First-principles data

FeV2O5 (Cmcm) by r2SCAN+U and PBEsol+U (remark: has imaginary modes) -> electronic permittivity 12.4, refractive index 3.52, birefringence 1.175, reflectance below the gap 0.310, electronic polarisability 16.9 Å³ per formula unit, highest polar longitudinal frequency 718 cm-1
Na8CeSi6O18 (R-3m, rhombohedral) by DFT-r2SCAN (remark: has imaginary modes) -> electronic permittivity 2.69, refractive index 1.64, birefringence 0.024, reflectance below the gap 0.059, electronic polarisability 36.2 Å³ per formula unit, highest polar longitudinal frequency 1182 cm-1
rutile MgF2 (P42/mnm) by DFT-r2SCAN -> electronic permittivity 1.95, ionic permittivity 3.16, refractive index 1.40, birefringence 0.012, reflectance below the gap 0.027, electronic polarisability 1.87 Å³ per formula unit [measured: electronic permittivity = 1.9 (rutile), refractive index = 1.39 (at 633 nm), size of the birefringence = 0.012 (single crystal, at 589.3 nm)]
CuMg14AlO16 (Pmmm, orthorhombic) by DFT-r2SCAN -> electronic permittivity 3.20, ionic permittivity 18.7, refractive index 1.79, birefringence 0.027, reflectance below the gap 0.080, electronic polarisability 30.0 Å³ per formula unit
Sr2AlGeAs (P21/m, monoclinic) by DFT-HSE06 -> electronic permittivity 11.7, refractive index 3.42, birefringence 0.756, reflectance below the gap 0.300, electronic polarisability 27.3 Å³ per formula unit
Ba2Ag2Se3 (C2/m, monoclinic) by r2SCAN and r2SCAN+rVV10 -> electronic permittivity 6.47, ionic permittivity 7.15, refractive index 2.54, birefringence 0.089, reflectance below the gap 0.190, electronic polarisability 30.3 Å³ per formula unit
CsTe2O6 (R-3m, rhombohedral) by DFT-r2SCAN -> electronic permittivity 6.00, ionic permittivity 16.1, refractive index 2.45, birefringence 0.477, reflectance below the gap 0.176, electronic polarisability 21.2 Å³ per formula unit
SrCaSn2O6 (Pmc21, orthorhombic) by DFT-HSE06 -> electronic permittivity 3.79, refractive index 1.95, birefringence 0.005, reflectance below the gap 0.103, electronic polarisability 14.8 Å³ per formula unit
Ba3In2O5Se (P4/mmm, tetragonal) by DFT-HSE06 -> electronic permittivity 4.54, refractive index 2.13, birefringence 0.011, reflectance below the gap 0.130, electronic polarisability 27.0 Å³ per formula unit
Sr3Al3Ge2SbO14 (P321) by DFT-r2SCAN -> electronic permittivity 3.06, ionic permittivity 7.46, refractive index 1.75, birefringence 0.011, reflectance below the gap 0.074, electronic polarisability 29.3 Å³ per formula unit
K3NaCr2O8 (P-3m1) by DFT-HSE06 -> electronic permittivity 2.65, refractive index 1.63, birefringence 0.015, reflectance below the gap 0.057, electronic polarisability 18.6 Å³ per formula unit [measured: refractive index = 1.728 (at 589 nm, middle principal value)]
TlGdSe2 (R-3m, rhombohedral) by r2SCAN+rVV10 and PBEsol -> electronic permittivity 8.83, ionic permittivity 13.1, refractive index 2.97, birefringence 0.055, reflectance below the gap 0.246, electronic polarisability 20.1 Å³ per formula unit